Within DFT-PBEsol, Al2Cu3Pt3 (Pmmm) is found to have a cell volume per atom of 13.3 Å^3/atom.
Within PET-OMat-S (machine-learned potential), NiRhRu4 (P3m1) is found to have a bulk modulus K of 268 GPa.